First-principles data

We ran rev-vdW-DF2 on CH₃C(C)CH on N-terminated ε-TaN(101̄1) and found that its shortest bond from adsorbate C to surface Ta is 2.20 Å, its shortest bond from adsorbate C to surface N is 1.42 Å, its longest C-C bond length within the adsorbate is 1.51 Å and its longest C-H bond length within the adsorbate is 1.10 Å.